| crystal | space group | method | spectral reflectance R(λ) at 450 nm [%] | spectral reflectance R(λ) at 550 nm [%] | spectral reflectance R(λ) at 633 nm [%] | spectral reflectance R(λ) at 650 nm [%] |
|---|---|---|---|---|---|---|
| SrPtAu | Imma | r2SCAN | 52 | 59 | 62 | 62 |
| Mg2Ag8Zn | Imm2 | r2SCAN | 79 | 88 | 89 | 89 |